Calculations on the (010) surface of Li2TaNbO6 (Amm2) (9.8 Å film) with MACE-MPA-0 (machine-learned potential) yield a specific surface energy of 0.31 J m⁻².
With PW91, we obtain for the (11-20) surface plane of cadmium zinc sulfide CdZnS<sub>2</sub> (R3m) (slab thickness = 3.9 Å) a specific surface energy of 0.36 J m⁻².
Calculations on the (0001) surface plane of magnesium platinum oxide Mg<sub>2</sub>Pt<sub>3</sub>O<sub>8</sub> (R-3m) (slab thickness = 14.5 Å) with GGA-PBE (remark: doubtful: it includes the strain energy of another functional's geometry) yield a specific surface energy of 0.91 J m⁻².
Calculations on the (10-10) surface plane of Cu-Zn compound Cu<sub>5</sub>Zn (P-3m1) (slab thickness = 4.4 Å) with PET-OMat-S (machine-learned potential) yield a specific surface energy of 1.38 J m⁻².
Calculations on L10 GaMn(101) (P4/mmm) (slab thickness = 8.7 Å) with SevenNet-0 (machine-learned potential) yield a specific surface energy of 1.24 J m⁻².
With MACE-MPA-0 (machine-learned potential), we obtain for delafossite InCuO<sub>2</sub>(11-20) (slab thickness = 6.7 Å) a specific surface energy of 0.81 J m⁻².
Calculations on the (11-20) surface plane of Li-Mg-Au-Ga compound Li<sub>4</sub>Mg<sub>2</sub>AuGa (R3m) (slab thickness = 9.2 Å) with RPBE+D3 (remark: doubtful: it includes the strain energy of another functional's geometry) yield a specific surface energy of 1.12 J m⁻².
Calculations on the (100) surface of NaAg2SbS4 (I-42m) (15.2 Å film) with PET-OMAD-S (machine-learned potential) yield a specific surface energy of 0.31 J m⁻².
With WC, we obtain for the (110) surface of MgO (Fm-3m) (22.5 Å film) (remark: doubtful: it includes the strain energy of another functional's geometry) a specific surface energy of 2.28 J m⁻². In the lab, MgO (Fm-3m) shows a mean surface energy of 1.04 J/m² (total surface energy, extrapolated to 0 K, heat of solution).
Calculations on fcc Cu(110) (slab thickness = 5.0 Å) with revPBE yield a specific surface energy of 1.79 J m⁻². When Cu (Fm-3m) is measured, the mean surface energy is 1.75 J/m² (in ultra high vacuum or helium).
With rSCAN, we obtain for the (11-20) surface plane of tungsten aluminum nitride WAlN<sub>2</sub> (P3m1) (slab thickness = 8.9 Å) (remark: doubtful: it includes the strain energy of another functional's geometry) a specific surface energy of 1.32 J m⁻².
With GGA-PBEsol, we obtain for the (100) surface plane of strontium tin phosphide SrSnP (P4/nmm) (slab thickness = 10.8 Å) a specific surface energy of 0.74 J m⁻².
With RPBE, we obtain for the (0001) surface of Li2MgPb (P63/mmc) (8.6 Å film) a specific surface energy of 0.21 J m⁻².
With LDA, we obtain for Hf<sub>2</sub>CN(10-10) (P-3m1) (slab thickness = 8.2 Å) (remark: doubtful: it includes the strain energy of another functional's geometry) a specific surface energy of 3.09 J m⁻².
With r²SCAN, we obtain for eta2-CuAl(010) (slab thickness = 8.0 Å) a specific surface energy of 1.42 J m⁻².
With GGA-PBEsol, we obtain for the (001) surface plane of molybdenum chromium silicide MoCrSi<sub>2</sub> (P2<sub>1</sub>) (slab thickness = 14.1 Å) a specific surface energy of 2.51 J m⁻².
With GGA-PBE, we obtain for the (110) surface plane of calcium cadmium oxide Ca<sub>3</sub>CdO<sub>4</sub> (P4/mmm) (slab thickness = 7.1 Å) (remark: doubtful: it includes the strain energy of another functional's geometry) a specific surface energy of 0.70 J m⁻².
Calculations on gamma-AlTi(110) (P4/mmm) (slab thickness = 12.0 Å) with GGA-PBEsol (remark: doubtful: it includes the strain energy of another functional's geometry) yield a specific surface energy of 1.83 J m⁻².
With GGA-PBE, we obtain for GeCo(110) (Pm-3m) (slab thickness = 4.1 Å) a specific surface energy of 0.81 J m⁻².
With GGA-PBEsol, we obtain for the (010) surface plane of Co-Ag-Cu compound CoAgCu<sub>3</sub> (Imm2) (slab thickness = 7.2 Å) a specific surface energy of 1.74 J m⁻².
Calculations on the (010) surface plane of magnesium mercury zinc telluride Mg<sub>2</sub>Hg<sub>2</sub>ZnTe<sub>5</sub> (Cm) (slab thickness = 4.5 Å) with r²SCAN (remark: doubtful: it includes the strain energy of another functional's geometry) yield a specific surface energy of 0.22 J m⁻².
With GGA-PBE, we obtain for the (100) surface plane of strontium zirconium titanium oxide Sr<sub>2</sub>ZrTiO<sub>6</sub> (I4/m) (slab thickness = 5.6 Å) (remark: doubtful: it includes the strain energy of another functional's geometry) a specific surface energy of 0.89 J m⁻².
With GGA-PBEsol, we obtain for the (11-20) surface plane of Ru-Ni compound RuNi (R-3m) (slab thickness = 7.8 Å) a specific surface energy of 2.94 J m⁻².
With GGA-PBE, we obtain for the (001) surface plane of tin sulfide SnS<sub>2</sub> (Fd-3m) (slab thickness = 5.3 Å) a specific surface energy of 0.28 J m⁻².